According to PBE+D3(BJ), a sheet of CdCl2 (P-4m2) (1 layer) has an electron affinity of 4.3 eV.